Computed values

tetragonal SnPd2U2 [P4/mbm] by DFT (r2SCAN) → density of states at the Fermi level with spin-orbit coupling 0.94 per eV per atom
orthorhombic Fe2ScBC [Cmcm] by DFT (r2SCAN) → Sc 3d orbital occupancy per atom 1.8, Fe 3d orbital occupancy per atom 6.7, centre of gravity of the occupied Fe 3d states with respect to the Fermi energy -2.89 eV, B 2p orbital occupancy per atom 2.7, centre of gravity of the occupied B 2p states with respect to the Fermi energy -3.68 eV, C 2p orbital occupancy per atom 3.4
monoclinic NiYBaTe3 [C2/m] by r2SCAN+rVV10 → Ni-projected spin moment magnitude from a calculation with spin-orbit coupling 0.81 Bohr magnetons
cubic Al12W [Im-3] by DFT (r2SCAN) → EFG tensor eigenvalue V_zz for W 0.00 ×10²¹ V/m², EFG tensor eigenvalue V_zz for Al -2.11 ×10²¹ V/m², Al-site field-gradient asymmetry parameter 0.47, magnitude of the Al quadrupole coupling constant 7.47 MHz, highest-frequency Al NQR line 2.15 MHz
orthorhombic Ga9Co3Y2 [Cmcm] by DFT (r2SCAN) → Y 4d orbital occupancy per atom 2.4, centre of gravity of the occupied Y 4d states with respect to the Fermi energy -2.73 eV, Co 3d orbital occupancy per atom 8.0, centre of gravity of the occupied Co 3d states with respect to the Fermi energy -1.45 eV, Ga 4s orbital occupancy per atom 1.0, centre of gravity of the occupied Ga 4s states with respect to the Fermi energy -6.64 eV
monoclinic NpUNa2N4 [P2/m] by DFT (r2SCAN) → electron band mass 2.10 m_0
monoclinic Co5CuLi4O12 [C2] by r2SCAN+U → mean Bader effective charge Q_B of Li 0.91 e, mean Bader effective charge Q_B of Cu 1.43 e, mean Bader effective charge Q_B of Co 1.55 e, mean Bader effective charge Q_B of O -1.07 e
monoclinic Zn4Si2O9H2 [Cm] by DFT (r2SCAN) → electron density-of-states effective mass 0.45 m_0, effective density of states at the conduction band edge at 300 K 7.5e+18 cm⁻³, energy separation to the next conduction band 3.44 eV, valence-band hole effective mass 5.2 m_0, density-of-states mass m_d* for holes 12 m_0, effective density of states for holes at T = 300 K 1e+21 cm⁻³
monoclinic Pd6RhTa2 [C2/m] by DFT (r2SCAN) → R(450 nm) 56 %, R(550 nm) 56 %, R(633 nm) 57 %, R(650 nm) 57 %
monoclinic Pd8P2S [C2/m] by DFT (r2SCAN) → calculated energy band gap 0.00 eV
hexagonal SnIn4Sr [P6/mmm] by DFT (r2SCAN) → calculated band gap with SOC 0.00 eV
tetragonal Au8Pd3Mn4 [P4/mmm] by DFT (r2SCAN) → μ_0M_s 0.84 T, P(E_F) -16 %
Pr4CuBr5 [C2/m] by r2SCAN+rVV10 → Pr 5d orbital occupancy per atom 2.1, centre of gravity of the occupied Pr 5d states with respect to the Fermi energy -2.31 eV, Cu 3d orbital occupancy per atom 9.6, centre of gravity of the occupied Cu 3d states with respect to the Fermi energy -3.45 eV, Br 4p orbital occupancy per atom 5.3, centre of gravity of the occupied Br 4p states with respect to the Fermi energy -5.21 eV
V6AuAl5 [Immm] by DFT (r2SCAN) → C11 222 GPa, C12 55.1 GPa, C13 85.6 GPa, C22 232 GPa, C23 104 GPa, C33 187 GPa
Hf6CoBi2 [P-62m] by DFT (r2SCAN) → avg. Im ε_inter for λ from 800 to 2500 nm 30
CoNi14Cu [Amm2] by DFT (r2SCAN) → Co 3d orbital occupancy per atom 7.7, centre of gravity of the occupied Co 3d states with respect to the Fermi energy -3.02 eV, Ni 3d orbital occupancy per atom 8.8, centre of gravity of the occupied Ni 3d states with respect to the Fermi energy -2.33 eV, Cu 3d orbital occupancy per atom 9.7, centre of gravity of the occupied Cu 3d states with respect to the Fermi energy -3.21 eV